HSE06 on r2SCAN geometries gives an O atom (bonded to 1 In and 2 Ga; to 1 In, 1 Ga and 1 Zn without the defect; 2.26 Å from the defect) at interstitial H (charge -1; as a hydroxyl; nearest metals Zn at 2.5 Å, Ga at 2.7 Å, Zn at 2.7 Å, In at 2.8 Å and Zn at 2.8 Å) in InGaZnO4 with an amorphous structure (remark: such values missed their lab check; a learned potential made the glass; metals trap two of the electrons, and in HSE06 such forms are almost never as stable as charge +1; includes a lasting rearrangement of the glass) a quadrupole coupling C_Q of ¹⁷O of 3.80 MHz.